Ti2VPd3Ge3 [Amm2]
functional: r²SCAN
remark: not the ground state; doubtful
DOS near EF (about ±0.2 eV): 0.667 states/eV per atom

NOP [I2_12_12_1, #24]
functional: PET-OMAD-S (machine-learned potential)
atomic volume: 12.7 A^3/atom

CdIn2N4Si [I-42m, #121], under an applied pressure of 15 GPa
functional: MACE-MPA-0 (machine-learned potential)
remark: without LO-TO splitting
top zone-centre optical mode: 821 1/cm

AlCuO6Sn2 [R3, #146], under an applied pressure of 4 GPa
functional: HSE
atomic volume: 10.6 A^3/atom

CrMoV2 [F-43m, #216], under biaxial strain of -1.5% in the (001) plane
functional: r²SCAN
lowest zone-center optical phonon frequency (negative if imaginary): 243.9 1/cm

magnesium selenide [R3m, #160]
functional: r2SCAN-L
atomic volume: 25.9 A^3/atom

NiO2Pd [R-3m, #166], under biaxial strain of +1% in the (0001) plane
functional: r²SCAN
atomic volume: 10.7 A^3/atom

Al2GaV3Zn6 [C2/m, #12]
functional: BEEF-vdW
DOS near EF (about ±0.4 eV): 0.427 states/eV per atom

Ra4S3Se3Sr2 [C2, #5]
functional: r²SCAN
remark: doubtful
electron effective mass m*: 0.44 m0

GaHfIrMg [F-43m, #216]
functional: PBEsol+D3(BJ)-ATM
remark: without LO-TO splitting
top zone-centre optical mode: 317 1/cm

Al3Pd2Sc3Si [P-62m, #189]
functional: PET-OMAD-S (machine-learned potential)
modulus of rigidity (Hill average): 50.54 GPa
Young's modulus (Voigt–Reuss–Hill average): 130.6 GPa
elastic tensor component C11: 175.0 GPa
elastic tensor component C12: 65.43 GPa
elastic tensor component C13: 84.33 GPa
elastic tensor component C33: 129.8 GPa

GeSn2Se2Te [P3m1]
functional: r²SCAN
formation energy: -0.28 eV atom⁻¹

La2PTe [P4/mmm, #123], in the La2AsTe lattice
functional: GGA-PBEsol
phonon-induced electrical resistivity parallel to the basal plane at 300 K: 22.44 μΩ·cm
phonon-limited resistivity along the c axis at 300 K: 26.93 μΩ·cm
electron-phonon interaction constant lambda: 0.276
mean free path le of conduction electrons at 300 K: 9.057 nm

PdAuSn4 [P4/mmm]
functional: r2SCAN+SOC
calculated electronic band gap: 0.00 eV

Al3GeZr2 [Pmm2, #25]
functional: GGA-PBEsol
DOS near EF (about ±0.2 eV): 0.485 states/eV per atom
modulus of rigidity (Hill average): 46.59 GPa
Young's modulus (Voigt–Reuss–Hill average): 122.3 GPa
Poisson's ratio (Voigt–Reuss–Hill average): 0.312
isotropic aggregate VP: 5.704 km s⁻¹
transverse sound velocity vt of the polycrystalline aggregate: 2.980 km s⁻¹

In2Al2P3As [P-4m2]
functional: HSE
calculated electronic band gap: 1.89 eV

Ti2Cu3Ga [P4/mmm], on the lattice of Ti2Ru3Ga
functional: revTPSS
degree of spin polarisation around EF: 9.33 %
maximum spin magnetic moment on a single atom: 0.463 μ_B

IrLa2Rh [Fm-3m, #225]
functional: DFT-LDA
DOS near EF (about ±0.2 eV): 0.532 states/eV per atom

In4O5Te [C2/m]
functional: GGA-PBEsol
formation energy: -1.03 eV atom⁻¹

IrRh [Pmmn, #59]
functional: DFT-LDA
remark: doubtful
average band velocity magnitude at EF: 4.732 10⁵ m/s

HfN2Zn [I-42d, #122], +2.4% biaxial strain parallel to (001), zero out-of-plane strain
functional: r2SCAN+D3(BJ)
E_strained − E_unstrained: 14.65 meV atom⁻¹
direction-averaged in-plane stress σip (positive for tension): 6.990 GPa

Ag3CuO2 [C2/m, #12]
functional: PET-OMat-S (machine-learned potential)
highest phonon frequency at q = 0 for the cell used in the calculation: 588.6 1/cm

BSiTa2 [P6_3/mmc, #194]
functional: GGA-PBEsol
lowest zone-center optical phonon frequency (negative if imaginary): 84.42 1/cm
phonon-induced electrical resistivity parallel to the basal plane at 300 K: 24.51 μΩ·cm
phonon-limited resistivity along the c axis at 300 K: 8.920 μΩ·cm
electron-phonon interaction constant lambda: 0.351
mean free path le of conduction electrons at 300 K: 8.355 nm

Na2SbScTe4 [P2/m, #10]
functional: r2SCAN+D3(BJ)-ATM
direction-averaged optical dielectric constant: 10.60
static refractive index n(0) averaged over directions: 3.255

Br6CsHgIn [P312, #149], in the CsHgInCl6 lattice
functional: r²SCAN
lowest zone-center optical phonon frequency (negative if imaginary): 21.27 1/cm
direction-averaged optical dielectric constant: 3.424
static refractive index n(0) averaged over directions: 1.850
birefringence n∥ − n⊥ relative to the optic axis: -0.143

STeZn2 [P3m1, #156], under biaxial strain of -2.4% in the (11-20) plane
functional: Stillinger-Weber (force field)
lowest zone-center optical phonon frequency (negative if imaginary): 36.09 1/cm

Ge3Se4O2 [P1], -1.2% biaxial strain in the (010) plane
functional: r²SCAN
lowest zone-center optical phonon frequency (negative if imaginary): 44.65 1/cm
direction-averaged optical dielectric constant: 6.443
static refractive index n(0) averaged over directions: 2.538

Al3GaP3Sb [Cm, #8], [010] axis strained uniaxially by -2%
functional: GGA-PBEsol
lowest zone-center optical phonon frequency (negative if imaginary): 51.37 1/cm

Sc2CrN3 [C2/m]
functional: r²SCAN
bulk modulus K: 222 GPa

S2Se2Sn7Te3 [C2/m, #12]
functional: optB88-vdW
formation energy: -0.42 eV atom⁻¹

Pt2RhSn [P4/mmm, #123]
functional: HSEsol
atomic volume: 15.3 A^3/atom

CaMn2P2 [P-3m1]
functional: PBEsol+U+SOC
DOS near EF (about ±0.2 eV): 0.668 states/eV per atom
maximum spin magnetic moment on a single atom: 1.704 μ_B
max. abs. orbital moment on a single atom: 0.009 μ_B